First-principles data

Task: estimate the r2SCAN meta-GGA result for substitutional Cl on the Rh site at the Σ3 (111)[1-10] symmetric tilt grain boundary of CsCl-type RhAl (1 solute atom per 0.61 nm²) (remark: not checked against measurements).
Answer: min E_seg vs. substitutional solute in bulk RhAl (E_seg < 0: segregation favored) -2.18 eV